Computed values

## triclinic PtH2Br4 (P-1, No. 2)
r2SCAN+rVV10 results
electron effective mass me* at 11° to [10−1]: 0.39 m_0
electron effective mass me* at 23° to [1−11]: 0.80 m_0
electron effective mass me* at 17° to [110]: 18 m_0

## MnVWO6 (P-1)
r2SCAN+U results
θCW: 3.7 K

## monoclinic CsInF4·2H2O (C2/c, No. 15)
r2SCAN meta-GGA results
average Bader volume of Cs: 35.8 Å^3
average Bader volume of In: 11.4 Å^3
average Bader volume of O: 18.3 Å^3
average Bader volume of H: 1.4 Å^3
average Bader volume of F: 17.1 Å^3

## monoclinic Mo3ZrCs2O12 (C2/c, No. 15)
r2SCAN meta-GGA results
volume: 19.7 Å^3/atom

## monoclinic PdNa3O4 (P2/c, No. 13)
r2SCAN meta-GGA results
Pd 4d orbital occupancy per atom: 7.7
band center ε_4d − EF of occupied Pd states: -4.20 eV
O 2p orbital occupancy per atom: 5.0
band center ε_2p − EF of occupied O states: -2.14 eV

## orthorhombic InAuLa (Imm2, No. 44)
r2SCAN meta-GGA results
bandgap calculated with spin–orbit coupling (SOC): 0.00 eV

## trigonal TcSrTeO6 (P312, No. 149)
r2SCAN meta-GGA results
effective mass of electrons: 2.80 m_0

## tetragonal Pd2BaGe2 (P4/nmm, No. 129)
r2SCAN meta-GGA results
reflectance (λ = 450 nm): 38 %
reflectance (λ = 550 nm): 62 %
reflectance (λ = 633 nm): 67 %
reflectance (λ = 650 nm): 68 %

## monoclinic MnHgRbCl5 (C2/c, No. 15)
r2SCAN+U+rVV10 results
ΔHf: -1.44 eV per atom

## monoclinic Sn5In6 (C2/m, No. 12)
r2SCAN meta-GGA results
In 5s orbital occupancy per atom: 1.3
band center ε_5s − EF of occupied In states: -4.91 eV
In 5p orbital occupancy per atom: 1.8
band center ε_5p − EF of occupied In states: -3.61 eV
Sn 5s orbital occupancy per atom: 1.5
band center ε_5s − EF of occupied Sn states: -6.80 eV

## Cs2YUSe4 (P2/m)
r2SCAN+rVV10 results
volume: 33.0 Å^3/atom

## rhombohedral In2BaAs2 (R-3m, No. 166)
r2SCAN+rVV10 results
In–As nearest-neighbor distance: 2.73 angstrom
Ba–As nearest-neighbor distance: 3.28 angstrom